Calculated properties

[DFT (r2SCAN)] Ba2InIrO6 in C2/m, No. 12, (20-1) facet, outermost layer In, subsurface Ba: WF = 3.82 eV
[DFT (r2SCAN)] NiAuBi2 in P-3m1, No. 164, (0001) facet, outermost layer Bi, subsurface Ni: WF = 4.22 eV
[DFT (r2SCAN)] TbIrSi in Pnma, (101) surface, ending in Tb2Si over Ir: WF = 2.85 eV
[DFT (r2SCAN)] Mg2RhZn in Cmcm, No. 63, (001) facet, outermost layer Zn, subsurface Mg2Rh: WF = 3.68 eV
[DFT (r2SCAN)] Zr2TiC3 in P-3m1, No. 164, (10-10) facet, outermost layer C (out of ZrC), subsurface Zr (out of ZrC) and TiC: WF = 4.80 eV
[DFT (r2SCAN)] SmNiO3 in Pnma, (010) surface, ending in half a plane of O over SmO: WF = 5.32 eV
[DFT (r2SCAN)] TiRu4Al3 in I4/mmm, No. 139, (001) facet, outermost layer 2 Al, subsurface 2 Ru: WF = 3.30 eV
[r²SCAN+rVV10] Pr3AlN in Pm-3m, No. 221, (100) facet, outermost layer Pr2N, subsurface PrAl: WF = 2.99 eV
[DFT (r2SCAN)] hexagonal tungsten carbide, (10-11) facet, outermost layer C, subsurface W: WF = 4.45 eV; vs experimental value: WC (P-6m2): work function = 4.3 eV
[DFT (r2SCAN)] CuGeAsS in R3m, (10-11) surface, ending in half a plane of Cu over As: WF = 5.53 eV
[DFT (r2SCAN)] LaIr3Si7 in R-3c, No. 167, (11-23) facet, outermost layer Si, subsurface La: WF = 3.46 eV
[DFT (r2SCAN)] HfRhCu2 in I4/mmm, No. 139, (101) facet, outermost layer Cu, subsurface Rh: WF = 4.38 eV
[DFT (r2SCAN)] La12YSn3 in P4/mmm, No. 123, (001) facet, outermost layer 2 La, subsurface LaSn, 2 La and LaSn: WF = 3.31 eV
[DFT (r2SCAN)] Fe7Sn8 in P2/m, (100) surface, ending in half a plane of Fe over Sn: WF = 4.27 eV
[DFT (r2SCAN)] Sr6Pd2Au in P-31m, No. 162, (10-11) facet, outermost layer Sr, subsurface Sr and Pd: WF = 2.54 eV
[r²SCAN+rVV10] AlGeTe3 in P-31m, No. 162, (10-11) facet, outermost layer Te, subsurface Ge: WF = 4.86 eV
[DFT (r2SCAN)] V3Co20B6 in Fm-3m, (100) surface, ending in B over 2 V: WF = 3.99 eV
[DFT (r2SCAN)] Ti4MoC4 in I4/m, No. 87, (101) facet, outermost layer Ti, subsurface C and Ti: WF = 2.99 eV
[r²SCAN+rVV10] La4Se3S in Cmmm, (010) surface, ending in La over 2 Se: WF = 2.43 eV
[DFT (r2SCAN)] TbCu4Al8 in I4/mmm, No. 139, (110) facet, outermost layer 2 Al, subsurface 2 Al and 2 Cu: WF = 4.43 eV
[DFT (r2SCAN)] CrAl2 in Pnma, No. 62, (001) facet, outermost layer a half layer of Cr, subsurface Al: WF = 3.75 eV
[DFT (r2SCAN)] CaRu2Ge2 in I4/mmm, (101) surface, ending in half a plane of Ca over Ru: WF = 3.70 eV
[DFT (r2SCAN)] NiCu in R-3m, (01-12) surface, ending in NiCu over NiCu: WF = 4.54 eV
[DFT (r2SCAN)] Fe8N in I4/mmm, No. 139, (101) facet, outermost layer 3 Fe, subsurface Fe: WF = 4.74 eV